crystal & system & method & remark & result \\
\hline
hexagonal La$_2$O$_3$ & C incorporated on the O sublattice, in its lowest form at each charge & DD-r²SCAN & not checked against measurements & relaxation volume (charge -1, Fermi level at the valence band top) 9.2 Å³; relaxation volume (charge -1, Fermi level at the conduction band bottom) 8.7 Å³ \\
α-Al$_2$O$_3$ & Cr incorporated on the Al sublattice & DFT-r2SCAN & - & Bader charge of the Cr atom (defect charge +3) 2.29 e; Bader charge of the Cr atom (defect charge +2) 2.21 e; Bader charge of the Cr atom (defect charge +1) 2.09 e; Bader charge of the Cr atom (defect charge 0) 1.85 e; Bader charge of the Cr atom (defect charge -1) 1.45 e; Bader charge of the Cr atom (defect charge -2) 0.91 e \\
the gas-phase dissociative ionization e⁻ + SiClBrI → SiClBr⁺ + I + 2 e⁻ & - & r²SCAN-D4//ωB97X-D3(BJ) & not checked against measurements & thermochemical threshold energy at 0 K 10.87 eV \\
scission of surface-bound CH$_2$NH$_2$ into surface-bound CH$_2$ and NH$_2$ on Ru(10-15) & - & r²SCAN+rVV10//rev-vdW-DF2 & the same calculation in rev-vdW-DF2 missed its lab check & activation barrier from the adsorbed reactant 1.12 eV \\
single gas-phase pair of neutral Ti and Au atoms & lowest electronic state found, the interaction energy over the bare nuclei's repulsion & scalar-relativistic r²SCAN & not checked against measurements & screening function (0.3 Å apart) 0.117; screening function (0.35 Å apart) 0.0912; screening function (0.4 Å apart) 0.0714; screening function (0.45 Å apart) 0.0565; screening function (0.5 Å apart) 0.0454; screening function (0.6 Å apart) 0.0303 \\
gas-phase abstraction Ru(CH2CHCHCH2)(PhEt) + OH → Ru(cyclo[C(CHCH3)CHCHCHCHCH])(CH2CHCHCH2) + H2O & PhEt: ethylbenzene & transition-state theory with Eckart tunneling on ωB97M-V//ωB97X-D3(BJ) & not checked against measurements; in ωB97M-V at 300 °C it's limited by collisions, so only an upper bound; overstated, as the saddle lies below the reactants & log10 of the reaction probability per collision (100 °C, high-pressure limit) 0.0; log10 of the reaction probability per collision (200 °C, high-pressure limit) 0.0; log10 of the reaction probability per collision (300 °C, high-pressure limit) -0.2; log10 of the reaction probability per collision (400 °C, high-pressure limit) -0.4 \\
aqueous conversion of [CuBr(H2O)4]⁺ (square pyramidal, doublet) to [CuBr(H2O)3]⁺ (square planar, doublet) & balanced by liquid water & ωB97M-V/SMD//B3LYP-D4 with no outer waters & not checked against measurements & standard Gibbs energy change at 25 °C 16.3 kJ/mol \\
the gas-phase dissociative ionization e⁻ + OsH → Os⁺ + H + 2 e⁻ & - & PBE0-D3(BJ)//ωB97X-D3(BJ) & not checked against measurements & thermochemical threshold energy at 0 K 10.82 eV \\